DFT results

When LaLu3Al4O12 (space group Im-3m) is calculated with r²SCAN (remark: doubtful: the cell and its end members may not have kept one structure), the ΔE$_{mix}$ vs. Pm$\bar{3}$m LaAlO$_{3}$ and Pm$\bar{3}$m LuAlO$_{3}$ is 6.313 meV atom⁻¹.